Simulation summary

Calculations on thortveitite-type Mg₂As₂O₇ (+2% uniaxial strain along [100], other dimensions held) with HSE06@PBE yield a calculated minimum direct band gap of 4.838 eV.

Calculations on NbNa₃O₈ [I4̄2m] with MACE-MPA-0 (machine-learned potential) yield a formation energy of -1.48 eV/atom.